First-principles data

formula, case, functional, remark, result
ordinary bond between two C atoms close to where SiO2 meets the polar faces of 4H-SiC (interface model 4), "1.1 Å into the 4H-SiC from interface 1, the Si face, (0001), of 4H-SiC against SiO2, total charge 0, reaction: C-C + NH3 → C-NH2 + H-C", r2SCAN+rVV10, one path at one site in one model; not checked against measurements, "activation energy of the forward reaction 3.14 eV; back-reaction barrier, Eb,rev 1.79 eV; energy of the final state relative to the initial state 1.35 eV"
SiO2/Si(110), "Si dangling bond (backed by three Si, a centre of the Pb family) near the interface, 0.7 Å into the Si from interface 2, total charge 0, reaction: Si• + HF → Si-F + H", HSE06, "one path at one site in one model; the released atom ends up bonded, not free; an end point may not be fully relaxed; more than one step, with one saddle converged; the path dips below its start; not checked against measurements", activation energy of the forward reaction 0.78 eV
an O vacancy near the interface of amorphous SiO2 on amorphous InGaZnO4, "0.1 Å into the amorphous SiO2 from interface 2, total charge +1, reaction: H in the O vacancy → the vacancy + H on a nearby anion", HSE06, one path at one site in one model; may include a change elsewhere in the stack; not checked against measurements, "activation energy of the forward reaction 1.81 eV; back-reaction barrier, Eb,rev 1.34 eV; energy of the final state relative to the initial state 0.48 eV"
•Si≡SiO2 dangling-bond center close to the interface between SiO2 and (110)-oriented Si0.75Ge0.25 biaxially strained to Si, "1.4 Å into the amorphous SiO2 from interface 1, total charge 0, reaction: Si• + H2 → Si-H + H", r2SCAN+rVV10, "one path at one site in one model; the released atom ends up bonded, not free; the same calculation in HSE06 missed its lab check", "activation energy of the forward reaction 0.85 eV; back-reaction barrier, Eb,rev 0.83 eV; energy of the final state relative to the initial state 0.02 eV"